Crystal; Symmetry; Functional; ΔHf [eV/atom]
GeSi6Sn3; R3m; DFT-PBEsol; 0.1